Calculated properties

Mg2Cd4S3Se3 in P2/m, Te substituting for Se (next to 2 Cd and 4 Mg), 1 in 6; HSE06 (remark: doubtful: it includes the strain energy of another functional's geometry); ΔE_sub: 1.10 eV
GeSb4Se4 in #164, Si at the Ge position, 1 in every 4 substituted; rev-vdW-DF2; calculated occupied-unoccupied gap: 0.000 eV